Calculated properties

The reaction Si-O + HCl → Si-Cl + H-O of one molecule with one Si-O bond in low-k organosilicate glass (SiCOH) with a 1:3 CH3:Si ratio (Si30C10O55H30 supercell) (at one 1.65 Å bond picked for a low transition state, with the attacked Si bonded to 3 O and 1 C, and the leaving O to 2 Si at an angle of 122° to the bond) was studied in transition-state theory on r2SCAN+rVV10 (remark: not checked against measurements; the glass is a bond-switching model; rough, as the saddle's unstable mode wasn't resolved; no tunnelling or back reaction), where its log10 prefactor (s⁻¹, incl. ZPE term, 900 °C) equals 11.1.

Within transition-state theory on r2SCAN+rVV10, the reaction Si-N + H2O → Si-OH + H-N of one molecule with one Si-N bond in Si2N2O in the amorphous state (at one 1.75 Å bond picked as typical, with the attacked Si bonded to 4 N, and the leaving N to 3 Si at angles of 109° and 121° to the bond) (remark: not checked against measurements; a learned potential made the glass; the attacked bond doesn't fully break; no tunnelling or back reaction) is found to have a log10 prefactor (s⁻¹, incl. ZPE term, 900 °C) of 12.5.

Within transition-state theory on r2SCAN+rVV10, the reaction As-Se + H2O → As-OH + H-Se of one molecule with one As-Se bond in As2Se3 in the amorphous state (at one 2.4 Å bond picked as typical, with the attacked As bonded to 3 Se, and the leaving Se to 1 Se and 1 As at an angle of 97° to the bond) (remark: not checked against measurements; a learned potential made the glass; no tunnelling or back reaction) is found to have a log10 prefactor (s⁻¹, incl. ZPE term, 25 °C) of 14.0, a log10(k/s⁻¹) at 400 °C, with the molecule already next to the bond of -0.4, a log10 of the rate in s⁻¹, normalized per bond, at the equilibrium gas loading for 1 bar and 400 °C of -3.5, a log10 prefactor (s⁻¹, incl. ZPE term, 400 °C) of 12.7, a log10(k/s⁻¹) at 900 °C, with the molecule already next to the bond of 4.7 and a log10 of the rate in s⁻¹, normalized per bond, at the equilibrium gas loading for 1 bar and 900 °C of 0.4.

Within transition-state theory on r2SCAN+rVV10, the reaction Al-O + H2S → Al-SH + H-O of one molecule with one Al-O bond in Al2O3 in the amorphous state (at one 1.82 Å bond picked as typical, with the attacked Al bonded to 5 O, and the leaving O to 3 Al at angles of 118° and 132° to the bond) (remark: not checked against measurements; a learned potential made the glass; other bonds change too; the attacked bond doesn't fully break; no tunnelling or back reaction) is found to have a log10 prefactor (s⁻¹, incl. ZPE term, 25 °C) of 14.4, a log10 prefactor (s⁻¹, incl. ZPE term, 400 °C) of 13.7 and a log10 prefactor (s⁻¹, incl. ZPE term, 900 °C) of 13.5.

The reaction Si-O + HCl → Si-Cl + H-O of one molecule with one Si-O bond in fluorosilicate glass (SiOF) with 7 atomic percent fluorine (model composition Si36F8O68) (at one 1.62 Å bond picked for a low transition state, with the attacked Si bonded to 4 O, and the leaving O to 2 Si at an angle of 131° to the bond) was studied in transition-state theory on r2SCAN+rVV10 (remark: not checked against measurements; the glass is a bond-switching model; rough, as the saddle's unstable mode wasn't resolved; leaves out any barrier to the bond's final parting; a higher saddle may lie on the way; no tunnelling or back reaction), where its log10 prefactor (s⁻¹, incl. ZPE term, 900 °C) equals 11.5.

The reaction Ca-O + H2O → Ca-OH + H-O of one molecule with one Ca-O bond in amorphous CaMgSi2O6 (at one 2.24 Å bond picked for a low transition state, with the attacked Ca bonded to 5 O, and the leaving O to 1 Si, 1 Mg and 1 Ca at angles of 99° and 107° to the bond) was studied in transition-state theory on r2SCAN+rVV10 (remark: not checked against measurements; a learned potential made the glass; other bonds change too; the attacked bond doesn't fully break; no tunnelling or back reaction), where its log10 prefactor (s⁻¹, incl. ZPE term, 25 °C) equals 13.9, its log10 prefactor (s⁻¹, incl. ZPE term, 400 °C) equals 13.4 and its log10 prefactor (s⁻¹, incl. ZPE term, 900 °C) equals 13.3.

The reaction Si-O + H2 → Si-H + H-O of one molecule with one Si-O bond in amorphous silicon oxycarbide with 9% C and no H (modelled as Si42C10O64) (at one 1.7 Å bond picked for a low transition state, with the attacked Si bonded to 3 O and 1 C, and the leaving O to 2 Si at an angle of 125° to the bond) was studied in transition-state theory on r2SCAN+rVV10 (remark: not checked against measurements; the glass is a bond-switching model; no tunnelling or back reaction), where its log10 prefactor (s⁻¹, incl. ZPE term, 900 °C) equals 9.0.

Within transition-state theory on r2SCAN+rVV10, the reaction Si-C + H2O → Si-OH + H-C of one molecule with one Si-C bond in hydrogenated amorphous silicon carbon nitride (SiCN:H) with 39 at.% H (model composition Si36N22C28H54) (at one 1.92 Å bond picked for a low transition state, with the attacked Si bonded to 2 N and 2 C, and the leaving C to 1 H and 3 Si at angles of 93°, 102° and 146° to the bond) (remark: not checked against measurements; the glass is a bond-switching model; no tunnelling or back reaction) is found to have a log10 prefactor (s⁻¹, incl. ZPE term, 900 °C) of 10.4.

The reaction Si-O + NH3 → Si-NH2 + H-O of one molecule with one Si-O bond in OH-containing amorphous SiO2 (OH/Si molar ratio 1/6, cell composition Si36O75H6) (at one 1.62 Å bond picked as typical, with the attacked Si bonded to 4 O, and the leaving O to 2 Si at an angle of 137° to the bond) was studied in transition-state theory on r2SCAN+rVV10 (remark: not checked against measurements; the glass is a bond-switching model; no tunnelling or back reaction), where its log10 prefactor (s⁻¹, incl. ZPE term, 900 °C) equals 11.5.

Within transition-state theory on r2SCAN+rVV10, the reaction Si-O + HCl → Si-Cl + H-O of one molecule with one Si-O bond in P2O5-SiO2 glass with an atomic ratio Si:P of 8:1 (model composition Si32P4O74) (at one 1.63 Å bond picked for a low transition state, with the attacked Si bonded to 4 O, and the leaving O to 2 Si at an angle of 137° to the bond) (remark: not checked against measurements; the glass is a bond-switching model; the highest of 2 saddles; rough, as the saddle's unstable mode wasn't resolved; no tunnelling or back reaction) is found to have a log10 prefactor (s⁻¹, incl. ZPE term, 900 °C) of 11.5.

The reaction Si-O + HBr → Si-Br + H-O of one molecule with one Si-O bond in organosilicate glass (SiCOH) with 25% of the bridging O atoms replaced by CH2 (Si32C16O48H32 supercell) (at one 1.63 Å bond picked for a low transition state, with the attacked Si bonded to 3 O and 1 C, and the leaving O to 2 Si at an angle of 130° to the bond) was studied in transition-state theory on r2SCAN+rVV10 (remark: not checked against measurements; the glass is a bond-switching model; rough, as the saddle's unstable mode wasn't resolved; the attacked bond doesn't fully break; no tunnelling or back reaction), where its log10 prefactor (s⁻¹, incl. ZPE term, 900 °C) equals 11.5.

Within transition-state theory on r2SCAN+rVV10, the reaction Ge-S + HF → Ge-F + H-S of one molecule with one Ge-S bond in GeS2 in the amorphous state (at one 2.23 Å bond picked as typical, with the attacked Ge bonded to 4 S, and the leaving S to 2 Ge at an angle of 109° to the bond) (remark: not checked against measurements; a learned potential made the glass; no tunnelling or back reaction) is found to have a log10 prefactor (s⁻¹, incl. ZPE term, 25 °C) of 14.3, a log10(k/s⁻¹) at 400 °C, with the molecule already next to the bond of 6.3, a log10 of the rate in s⁻¹, normalized per bond, at the equilibrium gas loading for 1 bar and 400 °C of -0.6, a log10 prefactor (s⁻¹, incl. ZPE term, 400 °C) of 13.3, a log10(k/s⁻¹) at 900 °C, with the molecule already next to the bond of 8.9 and a log10 of the rate in s⁻¹, normalized per bond, at the equilibrium gas loading for 1 bar and 900 °C of 2.2.

The reaction Si-N + H2 → Si-H + H-N of one molecule with one Si-N bond in silicon-rich hydrogenated amorphous silicon nitride (SiN:H) with 13% H (modelled as Si52N56H16) (at one 1.85 Å bond picked for a low transition state, with the attacked Si bonded to 4 N, and the leaving N to 3 Si at angles of 110° and 131° to the bond) was studied in transition-state theory on r2SCAN+rVV10 (remark: not checked against measurements; the glass is a bond-switching model; no tunnelling or back reaction), where its log10 prefactor (s⁻¹, incl. ZPE term, 25 °C) equals 10.6, its log10(k/s⁻¹) at 400 °C, with the molecule already next to the bond equals 0.6, its log10 of the rate in s⁻¹, normalized per bond, at the equilibrium gas loading for 1 bar and 400 °C equals -2.8, its log10 prefactor (s⁻¹, incl. ZPE term, 400 °C) equals 10.5, its log10(k/s⁻¹) at 900 °C, with the molecule already next to the bond equals 4.7 and its log10 of the rate in s⁻¹, normalized per bond, at the equilibrium gas loading for 1 bar and 900 °C equals 1.3.

The reaction Si-N + HF → Si-F + H-N of one molecule with one Si-N bond in amorphous SiBCN with 8% H (modelled as Si28B24N54C8H10) (at one 1.8 Å bond picked for a low transition state, with the attacked Si bonded to 3 N and 1 C, and the leaving N to 3 Si at angles of 100° and 107° to the bond) was studied in transition-state theory on r2SCAN+rVV10 (remark: not checked against measurements; the glass is a bond-switching model; the attacked bond doesn't fully break; no tunnelling or back reaction), where its log10 prefactor (s⁻¹, incl. ZPE term, 25 °C) equals 12.1, its log10 prefactor (s⁻¹, incl. ZPE term, 400 °C) equals 12.0 and its log10 prefactor (s⁻¹, incl. ZPE term, 900 °C) equals 12.0.

Within transition-state theory on r2SCAN+rVV10, the reaction Si-O + NH3 → Si-NH2 + H-O of one molecule with one Si-O bond in porous carbon-doped oxide (SiCOH) with a methyl-to-silicon ratio of 2:3 (Si27C18O45H54 supercell) (at one 1.62 Å bond picked as typical, with the attacked Si bonded to 3 O and 1 C, and the leaving O to 2 Si at an angle of 141° to the bond) (remark: not checked against measurements; the glass is a bond-switching model; no tunnelling or back reaction) is found to have a log10 prefactor (s⁻¹, incl. ZPE term, 900 °C) of 10.9.

The reaction Si-C + H2O → Si-OH + H-C of one molecule with one Si-C bond in amorphous Si40O40N18C10H14 cell representing SiOCN with 11 at.% H (at one 1.98 Å bond picked for a low transition state and for a low product, with the attacked Si bonded to 2 O, 1 N and 1 C, and the leaving C to 2 H and 2 Si at angles of 97°, 109° and 140° to the bond) was studied in transition-state theory on r2SCAN+rVV10 (remark: not checked against measurements; the glass is a bond-switching model; no tunnelling or back reaction), where its log10 prefactor (s⁻¹, incl. ZPE term, 25 °C) equals 13.7, its log10(k/s⁻¹) at 400 °C, with the molecule already next to the bond equals 5.0, its log10 of the rate in s⁻¹, normalized per bond, at the equilibrium gas loading for 1 bar and 400 °C equals 1.8, its log10 prefactor (s⁻¹, incl. ZPE term, 400 °C) equals 13.0, its log10(k/s⁻¹) at 900 °C, with the molecule already next to the bond equals 8.2 and its log10 of the rate in s⁻¹, normalized per bond, at the equilibrium gas loading for 1 bar and 900 °C equals 3.3.

Within transition-state theory on r2SCAN+rVV10, the reaction Si-O + HBr → Si-Br + H-O of one molecule with one Si-O bond in organosilicate glass (SiCOH) with one methyl group to each Si (modelled as Si22C22O33H66) (at one 1.63 Å bond picked as typical, with the attacked Si bonded to 3 O and 1 C, and the leaving O to 2 Si at an angle of 130° to the bond) (remark: not checked against measurements; the glass is a bond-switching model; rough, as the saddle's unstable mode wasn't resolved; no tunnelling or back reaction) is found to have a log10 prefactor (s⁻¹, incl. ZPE term, 900 °C) of 11.8.

The reaction Al-O + H2O → Al-OH + H-O of one molecule with one Al-O bond in amorphous Al2SiO5 (at one 1.87 Å bond picked as typical, with the attacked Al bonded to 5 O, and the leaving O to 4 Al at angles of 84°, 123° and 138° to the bond) was studied in transition-state theory on r2SCAN+rVV10 (remark: not checked against measurements; a learned potential made the glass; other bonds change too; the highest of 2 saddles; includes the molecule's move from another atom, where it may react more easily; no tunnelling or back reaction), where its log10 prefactor (s⁻¹, incl. ZPE term, 25 °C) equals 13.7, its log10 prefactor (s⁻¹, incl. ZPE term, 400 °C) equals 13.6 and its log10 prefactor (s⁻¹, incl. ZPE term, 900 °C) equals 13.6.

The reaction Si-O + H2O → Si-OH + H-O of one molecule with one Si-O bond in amorphous Hf2Si2O5N2 (at one 1.62 Å bond picked for a low transition state and for a low product, with the attacked Si bonded to 3 O and 1 N, and the leaving O to 2 Si at an angle of 132° to the bond) was studied in transition-state theory on r2SCAN+rVV10 (remark: not checked against measurements; a learned potential made the glass; other bonds change too; includes the molecule's move from another atom, where it may react more easily; rough, as the saddle's unstable mode wasn't resolved; no tunnelling or back reaction), where its log10 prefactor (s⁻¹, incl. ZPE term, 25 °C) equals 13.3, its log10 prefactor (s⁻¹, incl. ZPE term, 400 °C) equals 13.1 and its log10 prefactor (s⁻¹, incl. ZPE term, 900 °C) equals 13.0.

The reaction C=C + HF → C(F)-CH of one molecule with one C=C bond in amorphous carbon hydrogenated to 36 at.% H (model composition C96H54) (at one 1.37 Å bond picked for a low product, with the attacked C bonded to 1 H and 2 C, and the double bond's other C to 3 C at angles of 108° and 127° to the bond) was studied in transition-state theory on r2SCAN+rVV10 (remark: not checked against measurements; the glass is a bond-switching model; no tunnelling or back reaction), where its log10 prefactor (s⁻¹, incl. ZPE term, 25 °C) equals 13.8, its log10(k/s⁻¹) at 400 °C, with the molecule already next to the bond equals -5.7, its log10 of the rate in s⁻¹, normalized per bond, at the equilibrium gas loading for 1 bar and 400 °C equals -8.9, its log10 prefactor (s⁻¹, incl. ZPE term, 400 °C) equals 12.7, its log10(k/s⁻¹) at 900 °C, with the molecule already next to the bond equals 1.8 and its log10 of the rate in s⁻¹, normalized per bond, at the equilibrium gas loading for 1 bar and 900 °C equals -2.5.

The reaction Si-O + H2O → Si-OH + H-O of one molecule with one Si-O bond in BPSG with an atomic ratio B:P:Si = 3:2:14 (modeled as Si28B6P4O75) (at one 1.62 Å bond picked for a low transition state, with the attacked Si bonded to 4 O, and the leaving O to 2 Si at an angle of 133° to the bond) was studied in transition-state theory on r2SCAN+rVV10 (remark: not checked against measurements; the glass is a bond-switching model; no tunnelling or back reaction), where its log10 prefactor (s⁻¹, incl. ZPE term, 25 °C) equals 14.9, its log10(k/s⁻¹) at 400 °C, with the molecule already next to the bond equals 4.1, its log10 of the rate in s⁻¹, normalized per bond, at the equilibrium gas loading for 1 bar and 400 °C equals 2.4, its log10 prefactor (s⁻¹, incl. ZPE term, 400 °C) equals 13.9, its log10(k/s⁻¹) at 900 °C, with the molecule already next to the bond equals 8.0 and its log10 of the rate in s⁻¹, normalized per bond, at the equilibrium gas loading for 1 bar and 900 °C equals 3.5.

The reaction Ta-O + H2O → Ta-OH + H-O of one molecule with one Ta-O bond in Ta2O5 in the amorphous state (at one 2.07 Å bond picked as typical, with the attacked Ta bonded to 6 O, and the leaving O to 3 Ta at angles of 106° and 106° to the bond) was studied in transition-state theory on r2SCAN+rVV10 (remark: not checked against measurements; a learned potential made the glass; other bonds change too; the attacked bond doesn't fully break; no tunnelling or back reaction), where its log10 prefactor (s⁻¹, incl. ZPE term, 25 °C) equals 14.1, its log10 prefactor (s⁻¹, incl. ZPE term, 400 °C) equals 13.7 and its log10 prefactor (s⁻¹, incl. ZPE term, 900 °C) equals 13.6.

Within transition-state theory on r2SCAN+rVV10, the reaction Si-Si + H2 → Si-H + H-Si of one molecule with one Si-Si bond in a-SiC:H with 42 at.% H (modeled as Si40C44H60) (at one 2.28 Å bond picked as typical, with the attacked Si bonded to 2 C and 2 Si, and the leaving Si to 3 C and 1 Si at angles of 103°, 112° and 117° to the bond) (remark: not checked against measurements; the glass is a bond-switching model; other bonds change too; leaves out any barrier to the bond's final parting; no tunnelling or back reaction) is found to have a log10 prefactor (s⁻¹, incl. ZPE term, 900 °C) of 10.6.

The reaction Si-H + NH3 → Si-NH2 + H2 of one molecule with one Si-H bond in hydrogenated amorphous silicon nitride (a-SiN:H, 20 at.% H, Si44N62H26 supercell) (at one 1.48 Å bond picked as typical, with the attacked Si bonded to H at 1.48, N at 1.73, N at 1.74 and N at 1.81 Å, and the leaving H to 1 Si) was studied in transition-state theory on r2SCAN+rVV10 (remark: not checked against measurements; the glass is a bond-switching model; no tunnelling or back reaction), where its log10 prefactor (s⁻¹, incl. ZPE term, 25 °C) equals 14.2, its log10(k/s⁻¹) at 400 °C, with the molecule already next to the bond equals -2.0, its log10 prefactor (s⁻¹, incl. ZPE term, 400 °C) equals 13.1, its log10(k/s⁻¹) at 900 °C, with the molecule already next to the bond equals 4.1 and its log10 prefactor (s⁻¹, incl. ZPE term, 900 °C) equals 12.7.